DFT results

Gd2NbB6 [P6/mmm]
functional: PBE
magnetic moment per atom: 0.0 μ_B/atom

Li7O2N [R3m, no. 160]
functional: HSE06
heat of formation: -1.2 eV/atom

GdNi3IrB [C222, no. 21]
functional: r2SCAN
maximum local magnetic moment: 7.06 μB
spontaneous magnetization: 1.01 T
modulus of the electron spin polarization P(EF): 30 %
ferromagnetic stabilization energy relative to the lowest competing magnetic order: 8 meV per magnetic atom

tetragonal platinous oxide
functional: rev-vdW-DF2
density: 13.46 g/cc
total DOS at the Fermi energy: 0.25 per eV per atom
measured: density 14.1 g/cm³

TlBiFeO3Cl [P4/nmm]
functional: r2SCAN+U+rVV10
maximum local magnetic moment: 3.65 μB
spontaneous magnetization: 0.00 T
ferromagnetic stabilization energy relative to the lowest competing magnetic order: -98 meV per magnetic atom

CeAsS [P4/nmm, no. 129]
functional: PBE
heat of formation: -1.6 eV/atom

Ba12Ni2Sn5 [P3], no spin
functional: r2SCAN
heat of formation: -0.5 eV/atom

Li3CaF5 [Cmcm, no. 63]
functional: r2SCAN
heat of formation: -3.5 eV/atom

TlSbTeSe [Pm, no. 6]
functional: r2SCAN+rVV10
K0: 24 GPa
rigidity modulus: 12 GPa
Young's modulus: 31 GPa

NiTi2N3 [C2/m, no. 12]
functional: r2SCAN
magnetic moment per atom: 0.0 μ_B/atom

C14 NbMn2
functional: r2SCAN
density: 7.65 g/cc
energy above the convex hull of competing phases: -48 meV/atom
cohesive energy (E_coh): 4.35 eV/atom
total DOS at the Fermi energy: 0.78 per eV per atom

MnBrCl [Pmn21, no. 31]
functional: r2SCAN+U+rVV10
magnetic moment per atom: 0.0 μ_B/atom